Simulation summary

Calculations on an interstitial water molecule (undissociated or as an OH pair) in a-Ga$_2$O$_3$ (at a site beside a void where it rests at charge 0 as two hydroxyls, with O bonded to Ga at 1.82 Å, Ga at 2.08 Å, and O bonded to Ga at 1.88 Å, Ga at 1.98 Å) with HSE (remark: a learned potential made the glass; not checked against measurements, and a related check on crystals missed; one site in one model) yield a ΔE(molecule → 2 OH) of -0.39 eV.
Calculations on a B1-MgO/B1-ZnO (110) superlattice (1 and 1 cation planes in alternation, σ = 0 cell, space group P4/mmm, pc a ≤ b, monodomain, clamped, 0 K) with GGA-PBEsol (remark: not checked against measurements; r2SCAN+rVV10 misses the rise in permittivity seen in real (Be,Mg)O films) yield an effective dielectric permittivity across the layers for a field swing of ±1 MV/cm of 16.6, a P(1 MV/cm) − P(0) normal to the layers of 1.38 μC cm⁻² and a capacitive energy density with an electric field of 1 MV/cm across the layers of 0.69 J/cm³.